Calculated properties

formula	system	method	remark	energy change on moving the solute from a substitutional site in bulk TiSi₂ to the most stable segregation site [eV]
S on the Ti site at the (011) twin boundary in C54 TiSi₂	one solute atom per 1.13 nm², with a the shortest axis and c the longest	DFT-PBEsol	not checked against measurements	-0.76